compound & case & method & remark & oxygen-17 quadrupolar coupling C_Q [MHz] \\
\hline
a-InGaZnO$_{4}$ (low density, 5.53 g/cc) & O atom (bonded to 1 In and 2 Ga; 2.72 Å from the defect) at an O vacancy holding one H (charge -1; as H on metal; the missing O was bonded to 2 In, 1 Ga and 1 Zn; nearest metals Zn at 1.9 Å, Ga at 2.0 Å, In at 2.6 Å, In at 2.8 Å and Ga at 3.2 Å) & HSE06 on r2SCAN geometries & such values missed their lab check; a learned potential made the glass; metals trap two of the electrons, and in HSE06 such forms are almost never as stable as charge +1 & 5.64 \\